Calculated properties

InGaZnO4 (amorphous, quench rate = 270 K/ps), O atom (bonded to 1 In and 3 Zn; 3.80 Å from the defect) at interstitial H (charge -1; as a hydroxyl; nearest metals Ga at 2.4 Å, In at 2.5 Å, Zn at 2.6 Å, In at 2.7 Å and Zn at 2.7 Å); DFT (r2SCAN) (remark: not checked against measurements; a learned potential made the glass; it may ionize in a larger cell; metals trap two of the electrons, and in HSE06 such forms are almost never as stable as charge +1; includes a lasting rearrangement of the glass; without the cell's charged background, about 0.2 eV higher per unit of positive charge; with the core hole its sign may differ); initial-state contribution to the O 1s binding energy shift from the average over O atoms in the defect-free film: 0.01 eV; initial-state O 1s core-level binding energy shift relative to the same atom in the defect-free structure: 0.06 eV